Simulation summary

conversion of adsorbed CH2C(C)CH2 and adsorbed oxygen into adsorbed CH2C(C)CH and adsorbed OH on Ru(0001) / harmonic transition-state theory on r2SCAN+rVV10//rev-vdW-DF2 (remark: the same calculation in rev-vdW-DF2 missed its lab check on barriers) / log₁₀(k1/s⁻¹), forward step, per site with θ = 1 for each adsorbed reactant, T = 200 °C -5.0 / log₁₀(k1/s⁻¹), forward step, per site with θ = 1 for each adsorbed reactant, T = 300 °C -1.9 / log₁₀(k1/s⁻¹), forward step, per site with θ = 1 for each adsorbed reactant, T = 400 °C 0.4 / base-10 logarithm of the per-site reverse rate constant in s⁻¹ at 300 °C and unit coverages 4.9
elementary step *BOC(CH3)(CHC(CH3)(O)) → *acac + *B over Mo(110), acac: acetylacetonate / harmonic transition-state theory on r2SCAN+rVV10//rev-vdW-DF2 (remark: the same calculation in rev-vdW-DF2 missed its lab check on barriers) / log10 of the rate constant of the forward reaction in s⁻¹ at 200 °C 2.0 / log10 of the rate constant of the forward reaction in s⁻¹ at 300 °C 3.8 / log10 of the rate constant of the forward reaction in s⁻¹ at 400 °C 5.0 / base-10 logarithm of the per-site reverse rate constant in s⁻¹ at 300 °C and unit coverages 0.5